Co4InO8 in F-43m | GGA-PBEsol | magnetic moment per atom 0.08 Bohr magnetons per atom